Relaxed structures from a DFT study of interstitial Zn at the perfect 60° dislocation in Si (Fd-3m)

They can include metastable forms and reference structures, such as a clean host or a free molecule. Learned potentials proposed many of the starting structures, and made any amorphous part.

The defect in the dipole's cell (Si576Zn, charge +2), relaxed in r2SCAN:
577
Lattice="18.2425 -18.9558 -1.0481 21.6862 18.9558 0.6063 0 0 15.3992" pbc="T T T"
Si 23.808 -0.412 -0.171
Si 25.94 0.442 -0.17
Si 17.623 -2.76 -0.062
Si 19.823 -16.201 0.01
Si 22.108 -15.402 0.022
Si 15.472 -3.596 0.004
Si 22.099 -3.565 -0.031
Si 24.308 -2.747 -0.008
Si 15.479 -15.434 0.062
Si 15.637 -13.082 0.133
Si 22.274 -13.033 0.072
Si 17.842 -12.253 0.087
Si 24.548 -12.27 0.112
Si 17.89 -9.892 0.106
Si 24.594 -9.875 0.11
Si 20.101 -9.088 0.081
Si 13.499 -6.832 0.143
Si 20.046 -6.724 0.05
Si 26.842 -6.65 0.125
Si 15.641 -5.949 0.083
Si 22.258 -5.93 0.051
Si 11.299 -3.173 0.14
Si 13.54 -9.15 0.172
Si 26.85 -9.076 0.169
Si 29.097 -5.763 0.191
Si 29.096 -3.31 0.151
Si 11.341 -9.88 0.341
Si 10.892 -0.925 0.329
Si 31.539 -2.634 0.354
Si 9.129 -6.139 0.478
Si 38.805 -0.428 0.518
Si 32.232 -0.324 0.465
Si 34.508 0.397 0.524
Si 6.914 -6.782 0.603
Si 9.145 -3.854 0.591
Si 34.947 2.732 0.726
Si 4.995 -2.743 0.756
Si 30.796 3.844 0.89
Si 33.025 6.77 0.876
Si 5.435 -0.408 0.969
Si 7.709 0.315 1.038
Si 1.151 0.411 0.975
Si 30.811 6.129 0.999
Si 8.399 2.623 1.134
Si 28.597 9.869 1.135
Si 29.056 0.888 1.223
Si 28.646 3.146 1.304
Si 10.842 3.293 1.343
Si 10.841 5.746 1.297
Si 26.437 6.811 1.31
Si 13.087 9.061 1.317
Si 26.399 9.132 1.292
Si 24.304 13.068 1.346
Si 17.675 5.913 1.434
Si 24.292 5.935 1.39
Si 13.094 6.635 1.361
Si 19.887 6.709 1.431
Si 19.836 9.073 1.401
Si 15.344 9.861 1.375
Si 22.047 9.877 1.373
Si 22.097 12.238 1.395
Si 15.392 12.257 1.374
Si 17.667 13.017 1.414
Si 24.463 15.42 1.422
Si 15.62 2.727 1.497
Si 22.299 2.745 1.541
Si 17.83 3.547 1.517
Si 24.447 3.582 1.475
Si 17.839 15.386 1.467
Si 20.123 16.186 1.477
Si 13.974 -0.453 1.674
Si 20.524 -0.417 1.729
Si 16.114 0.39 1.664
Si 22.696 0.403 1.738
Si 27.173 -0.307 1.766
Si 18.756 -15.401 1.944
Si 18.75 -3.57 1.879
Si 25.538 -3.505 1.949
Si 14.375 -2.803 1.922
Si 20.935 -2.764 1.87
Si 16.52 -16.239 1.968
Si 18.929 -13.04 2.003
Si 21.168 -12.239 1.997
Si 21.219 -9.871 2.006
Si 16.796 -9.099 2.035
Si 23.457 -9.083 2.024
Si 16.736 -6.745 2.01
Si 23.418 -6.703 1.987
Si 18.921 -5.93 1.967
Si 25.652 -5.888 2.027
Si 12.361 -3.904 2.046
Si 27.781 -2.619 2.009
Si 14.577 -12.263 2.065
Si 14.612 -9.925 2.094
Si 27.974 -9.921 2.113
Si 30.23 -6.622 2.14
Si 12.436 -6.186 2.119
Si 32.519 -5.883 2.246
Si 10.238 -9.159 2.302
Si 32.643 -3.496 2.286
Si 34.99 -2.765 2.349
Si 31.184 0.707 2.3
Si 10.231 -6.86 2.365
Si 35.506 -0.434 2.444
Si 5.867 -5.961 2.549
Si 8.129 -2.947 2.549
Si 37.773 0.378 2.457
Si 5.943 -3.635 2.652
Si 33.959 3.615 2.668
Si 10.847 -0.892 2.774
Si 31.756 2.94 2.757
Si 34.058 5.945 2.773
Si 2.191 -0.397 2.904
Si 4.478 0.407 2.938
Si 8.569 -0.664 2.959
Si 4.953 2.744 2.996
Si 29.717 6.833 2.969
Si 29.698 9.134 3.033
Si 7.299 3.468 3.061
Si 7.42 5.859 3.094
Si 27.546 6.061 3.219
Si 9.708 6.6 3.199
Si 11.963 9.901 3.223
Si 25.311 9.929 3.215
Si 12.148 2.628 3.323
Si 27.633 3.74 3.319
Si 14.284 5.879 3.307
Si 16.519 6.692 3.346
Si 23.19 6.729 3.314
Si 16.481 9.072 3.31
Si 23.136 9.083 3.292
Si 18.721 9.858 3.326
Si 18.775 12.227 3.337
Si 25.349 12.257 3.256
Si 21.015 13.028 3.331
Si 25.555 2.795 3.41
Si 14.396 3.496 3.386
Si 21.173 3.557 3.448
Si 21.005 5.916 3.362
Si 21.195 15.389 3.393
Si 23.437 16.22 3.374
Si 12.69 0.31 3.502
Si 18.99 2.747 3.464
Si 17.218 -0.422 3.632
Si 19.381 0.4 3.628
Si 23.901 -0.397 3.682
Si 26.06 0.479 3.678
Si 15.484 -3.6 3.849
Si 22.104 -3.558 3.816
Si 17.633 -2.766 3.794
Si 24.319 -2.743 3.841
Si 19.82 -16.198 3.862
Si 15.467 -15.435 3.901
Si 22.102 -15.395 3.872
Si 22.271 -13.029 3.921
Si 17.841 -12.254 3.935
Si 20.101 -9.087 3.93
Si 20.048 -6.722 3.896
Si 15.641 -5.955 3.939
Si 22.261 -5.925 3.898
Si 11.22 -2.992 3.853
Si 15.631 -13.079 3.972
Si 24.545 -12.266 3.96
Si 17.889 -9.892 3.954
Si 24.592 -9.874 3.958
Si 26.848 -9.077 4.018
Si 13.512 -6.871 4.048
Si 26.838 -6.653 3.974
Si 29.09 -5.767 4.036
Si 29.081 -3.317 3.987
Si 13.546 -9.181 4.05
Si 11.339 -9.901 4.196
Si 31.508 -2.647 4.194
Si 32.083 -0.317 4.225
Si 9.139 -6.092 4.316
Si 34.416 0.405 4.336
Si 6.925 -6.754 4.445
Si 9.138 -3.795 4.416
Si 38.8 -0.431 4.375
Si 5.02 -2.744 4.623
Si 34.926 2.732 4.56
Si 33.018 6.748 4.732
Si 1.13 0.416 4.822
Si 30.808 3.794 4.757
Si 5.538 -0.42 4.859
Si 30.803 6.09 4.857
Si 7.881 0.294 4.976
Si 8.433 2.63 4.995
Si 28.601 9.894 4.979
Si 26.425 6.859 5.115
Si 26.396 9.169 5.122
Si 10.857 3.301 5.201
Si 10.847 5.75 5.152
Si 24.295 5.946 5.235
Si 13.097 6.637 5.213
Si 13.088 9.062 5.168
Si 15.344 9.86 5.227
Si 22.049 9.877 5.225
Si 22.1 12.238 5.247
Si 15.393 12.252 5.227
Si 24.311 13.061 5.205
Si 15.609 2.727 5.344
Si 28.709 3.007 5.258
Si 24.45 3.593 5.323
Si 17.671 5.909 5.285
Si 19.886 6.705 5.284
Si 19.836 9.071 5.252
Si 17.667 13.014 5.265
Si 17.837 15.381 5.317
Si 24.48 15.418 5.283
Si 20.118 16.183 5.326
Si 22.302 2.751 5.385
Si 17.826 3.541 5.367
Si 13.841 -0.499 5.497
Si 16.008 0.378 5.499
Si 20.547 -0.414 5.563
Si 22.712 0.409 5.558
Si 18.757 -3.571 5.733
Si 20.943 -2.762 5.721
Si 27.22 -0.339 5.651
Si 16.503 -16.235 5.815
Si 18.747 -15.404 5.796
Si 21.164 -12.242 5.849
Si 23.414 -6.707 5.837
Si 18.93 -5.93 5.817
Si 12.289 -3.736 5.808
Si 25.536 -3.514 5.8
Si 14.377 -2.807 5.759
Si 18.924 -13.043 5.853
Si 14.593 -12.277 5.92
Si 21.216 -9.873 5.857
Si 16.801 -9.097 5.886
Si 23.455 -9.086 5.875
Si 16.746 -6.741 5.861
Si 12.388 -6.06 5.935
Si 25.649 -5.895 5.878
Si 27.783 -2.648 5.861
Si 14.629 -9.95 5.954
Si 27.974 -9.916 5.963
Si 30.228 -6.616 5.989
Si 10.242 -9.141 6.142
Si 32.517 -5.876 6.093
Si 32.64 -3.486 6.127
Si 10.222 -6.84 6.205
Si 34.984 -2.761 6.194
Si 31.357 0.651 6.226
Si 35.45 -0.423 6.267
Si 37.743 0.383 6.297
Si 29.067 0.899 6.269
Si 5.884 -5.955 6.405
Si 8.19 -2.946 6.423
Si 5.987 -3.626 6.516
Si 33.998 3.622 6.527
Si 31.811 2.932 6.621
Si 34.072 5.948 6.627
Si 2.173 -0.395 6.73
Si 4.44 0.418 6.746
Si 4.952 2.75 6.837
Si 29.711 6.854 6.807
Si 8.77 -0.721 6.916
Si 7.299 3.482 6.901
Si 7.418 5.869 6.939
Si 29.703 9.152 6.875
Si 27.505 6.176 7.044
Si 9.708 6.607 7.048
Si 27.581 3.896 7.089
Si 23.142 9.085 7.143
Si 11.962 9.906 7.073
Si 25.326 9.911 7.079
Si 25.365 12.249 7.113
Si 12.15 2.597 7.182
Si 25.564 2.802 7.247
Si 14.392 3.486 7.239
Si 14.281 5.871 7.16
Si 21.013 5.914 7.213
Si 16.516 6.687 7.196
Si 23.198 6.73 7.166
Si 16.479 9.067 7.16
Si 18.718 9.855 7.175
Si 18.772 12.224 7.187
Si 21.011 13.025 7.18
Si 21.187 15.385 7.24
Si 23.424 16.222 7.215
Si 18.995 2.747 7.313
Si 21.183 3.553 7.3
Si 17.215 -0.417 7.447
Si 12.752 0.284 7.425
Si 23.832 -0.399 7.523
Si 19.393 0.399 7.456
Si 25.972 0.459 7.493
Si 17.624 -2.76 7.636
Si 19.823 -16.201 7.709
Si 22.108 -15.402 7.722
Si 20.049 -6.721 7.75
Si 22.262 -5.924 7.75
Si 15.472 -3.596 7.703
Si 22.106 -3.557 7.668
Si 24.318 -2.737 7.69
Si 15.473 -15.436 7.764
Si 15.633 -13.084 7.834
Si 22.274 -13.033 7.771
Si 17.84 -12.253 7.787
Si 24.548 -12.27 7.812
Si 17.889 -9.891 7.806
Si 24.593 -9.875 7.809
Si 20.101 -9.086 7.781
Si 13.498 -6.833 7.843
Si 26.841 -6.65 7.824
Si 15.641 -5.949 7.783
Si 29.092 -3.31 7.845
Si 11.299 -3.173 7.84
Si 13.54 -9.151 7.871
Si 26.849 -9.076 7.87
Si 29.093 -5.763 7.89
Si 11.34 -9.883 8.04
Si 10.892 -0.925 8.029
Si 31.528 -2.649 8.053
Si 9.13 -6.138 8.178
Si 38.801 -0.427 8.213
Si 32.184 -0.34 8.162
Si 34.473 0.396 8.232
Si 6.915 -6.781 8.303
Si 9.146 -3.854 8.291
Si 34.937 2.729 8.426
Si 4.995 -2.743 8.456
Si 30.802 3.837 8.578
Si 33.025 6.767 8.574
Si 5.437 -0.408 8.668
Si 7.71 0.314 8.738
Si 1.148 0.41 8.672
Si 29.036 0.911 8.7
Si 30.809 6.123 8.696
Si 8.4 2.623 8.834
Si 28.597 9.871 8.835
Si 28.644 3.152 8.994
Si 10.841 3.293 9.042
Si 10.841 5.746 8.997
Si 26.436 6.82 9.018
Si 13.087 9.061 9.017
Si 26.398 9.138 9.001
Si 24.304 13.067 9.046
Si 17.674 5.913 9.133
Si 24.293 5.936 9.092
Si 13.093 6.636 9.061
Si 19.887 6.707 9.13
Si 19.836 9.072 9.1
Si 15.343 9.861 9.075
Si 22.047 9.877 9.073
Si 22.098 12.237 9.094
Si 15.392 12.255 9.074
Si 17.666 13.017 9.113
Si 24.464 15.419 9.121
Si 15.62 2.727 9.195
Si 22.309 2.745 9.243
Si 17.83 3.546 9.215
Si 24.464 3.583 9.17
Si 17.836 15.385 9.164
Si 20.121 16.185 9.175
Si 13.973 -0.453 9.373
Si 20.533 -0.414 9.427
Si 16.113 0.39 9.364
Si 22.715 0.403 9.434
Si 27.207 -0.298 9.456
Si 18.756 -15.4 9.643
Si 18.751 -3.567 9.578
Si 25.548 -3.493 9.65
Si 14.375 -2.803 9.621
Si 20.939 -2.761 9.569
Si 16.519 -16.239 9.667
Si 18.93 -13.039 9.702
Si 21.168 -12.237 9.696
Si 21.221 -9.868 9.706
Si 16.794 -9.099 9.735
Si 23.459 -9.078 9.724
Si 16.736 -6.744 9.709
Si 23.422 -6.697 9.687
Si 18.922 -5.928 9.666
Si 25.658 -5.88 9.726
Si 12.361 -3.905 9.745
Si 27.798 -2.613 9.716
Si 14.572 -12.265 9.765
Si 14.61 -9.927 9.794
Si 27.974 -9.92 9.813
Si 30.229 -6.619 9.84
Si 12.436 -6.187 9.819
Si 32.52 -5.883 9.947
Si 10.238 -9.161 10.001
Si 32.643 -3.496 9.986
Si 34.99 -2.765 10.047
Si 31.12 0.708 10.015
Si 10.231 -6.861 10.065
Si 35.505 -0.435 10.136
Si 5.866 -5.962 10.25
Si 8.129 -2.947 10.248
Si 37.772 0.378 10.152
Si 5.943 -3.636 10.352
Si 33.948 3.606 10.369
Si 10.846 -0.893 10.474
Si 31.737 2.935 10.465
Si 34.05 5.938 10.474
Si 2.193 -0.397 10.599
Si 4.479 0.407 10.636
Si 8.569 -0.665 10.659
Si 4.954 2.745 10.695
Si 29.717 6.832 10.667
Si 29.699 9.133 10.732
Si 7.3 3.468 10.76
Si 7.42 5.859 10.794
Si 27.549 6.057 10.926
Si 9.709 6.601 10.899
Si 11.962 9.903 10.924
Si 25.309 9.933 10.921
Si 12.147 2.627 11.022
Si 27.647 3.732 11.023
Si 14.284 5.878 11.007
Si 16.519 6.691 11.045
Si 23.188 6.727 11.015
Si 16.481 9.071 11.01
Si 23.136 9.082 10.992
Si 18.72 9.858 11.025
Si 18.775 12.226 11.036
Si 25.347 12.26 10.959
Si 21.015 13.027 11.03
Si 25.559 2.792 11.119
Si 14.395 3.495 11.085
Si 21.174 3.555 11.146
Si 21.004 5.915 11.062
Si 21.194 15.388 11.091
Si 23.437 16.22 11.071
Si 12.689 0.309 11.202
Si 18.989 2.747 11.162
Si 17.218 -0.422 11.33
Si 19.385 0.4 11.324
Si 23.897 -0.402 11.389
Si 26.074 0.475 11.381
Si 15.483 -3.6 11.548
Si 22.103 -3.554 11.517
Si 17.633 -2.765 11.493
Si 24.322 -2.743 11.543
Zn 28.99 0.66 11.475
Si 19.821 -16.198 11.559
Si 15.469 -15.43 11.598
Si 22.103 -15.394 11.57
Si 22.272 -13.028 11.62
Si 17.841 -12.252 11.634
Si 20.102 -9.085 11.629
Si 20.049 -6.719 11.596
Si 15.641 -5.955 11.638
Si 22.263 -5.923 11.598
Si 11.22 -2.994 11.553
Si 15.632 -13.077 11.672
Si 24.546 -12.265 11.659
Si 17.889 -9.89 11.653
Si 24.593 -9.872 11.657
Si 26.85 -9.074 11.717
Si 13.512 -6.872 11.747
Si 26.841 -6.648 11.674
Si 29.093 -5.761 11.738
Si 29.091 -3.306 11.693
Si 13.543 -9.183 11.751
Si 11.337 -9.905 11.895
Si 31.52 -2.634 11.895
Si 32.121 -0.302 11.93
Si 9.138 -6.094 12.016
Si 34.447 0.408 12.042
Si 6.924 -6.757 12.144
Si 9.137 -3.796 12.116
Si 38.807 -0.432 12.066
Si 5.019 -2.744 12.322
Si 34.93 2.734 12.263
Si 33.014 6.743 12.433
Si 1.134 0.416 12.516
Si 30.796 3.797 12.46
Si 5.538 -0.42 12.558
Si 30.797 6.092 12.562
Si 7.88 0.294 12.675
Si 8.434 2.63 12.694
Si 28.6 9.891 12.679
Si 26.424 6.852 12.821
Si 26.395 9.165 12.823
Si 10.857 3.301 12.901
Si 10.847 5.75 12.851
Si 24.293 5.941 12.934
Si 13.098 6.638 12.912
Si 13.089 9.062 12.867
Si 15.345 9.86 12.927
Si 22.048 9.876 12.924
Si 22.1 12.238 12.947
Si 15.394 12.252 12.926
Si 24.309 13.065 12.906
Si 15.608 2.726 13.043
Si 28.726 2.943 12.972
Si 24.442 3.585 13.026
Si 17.67 5.908 12.985
Si 19.884 6.706 12.983
Si 19.835 9.071 12.951
Si 17.668 13.014 12.963
Si 17.839 15.38 13.014
Si 24.478 15.42 12.983
Si 20.121 16.182 13.024
Si 22.294 2.749 13.086
Si 17.825 3.54 13.066
Si 13.84 -0.5 13.195
Si 16.008 0.378 13.198
Si 20.542 -0.417 13.261
Si 22.707 0.407 13.261
Si 18.755 -3.571 13.433
Si 20.94 -2.763 13.421
Si 27.232 -0.342 13.404
Si 16.507 -16.235 13.512
Si 18.749 -15.403 13.493
Si 21.165 -12.241 13.547
Si 23.414 -6.706 13.537
Si 18.93 -5.93 13.517
Si 12.288 -3.738 13.508
Si 25.533 -3.514 13.503
Si 14.376 -2.808 13.459
Si 18.925 -13.042 13.552
Si 14.594 -12.275 13.62
Si 21.217 -9.872 13.556
Si 16.802 -9.096 13.586
Si 23.456 -9.086 13.574
Si 16.746 -6.741 13.56
Si 12.387 -6.063 13.635
Si 25.65 -5.895 13.578
Si 27.784 -2.655 13.571
Si 14.629 -9.948 13.654
Si 27.975 -9.915 13.662
Si 30.231 -6.614 13.689
Si 10.239 -9.146 13.842
Si 32.52 -5.87 13.792
Si 32.647 -3.477 13.83
Si 10.221 -6.843 13.904
Si 34.994 -2.76 13.893
Si 31.386 0.659 13.936
Si 35.483 -0.426 13.967
Si 37.762 0.381 13.992
Si 5.884 -5.956 14.104
Si 8.189 -2.946 14.122
Si 5.986 -3.627 14.215
Si 29.098 0.856 14.16
Si 33.997 3.624 14.229
Si 31.807 2.947 14.33
Si 34.073 5.951 14.329
Si 2.172 -0.394 14.429
Si 4.44 0.419 14.445
Si 4.952 2.75 14.536
Si 29.706 6.849 14.513
Si 8.769 -0.721 14.616
Si 7.299 3.483 14.6
Si 7.419 5.869 14.639
Si 29.699 9.148 14.574
Si 27.508 6.147 14.736
Si 9.709 6.607 14.747
Si 27.566 3.855 14.798
Si 23.141 9.083 14.842
Si 11.964 9.907 14.773
Si 25.324 9.913 14.777
Si 25.364 12.25 14.812
Si 12.151 2.596 14.881
Si 14.392 3.486 14.939
Si 14.281 5.871 14.859
Si 21.01 5.915 14.912
Si 16.516 6.687 14.896
Si 23.196 6.729 14.865
Si 16.479 9.067 14.86
Si 18.718 9.855 14.875
Si 18.772 12.224 14.887
Si 21.011 13.025 14.879
Si 21.187 15.385 14.939
Si 23.423 16.224 14.915
Si 18.99 2.746 15.012
Si 25.544 2.785 14.955
Si 21.175 3.555 15
Si 17.213 -0.419 15.145
Si 12.753 0.283 15.124
Si 19.39 0.399 15.155
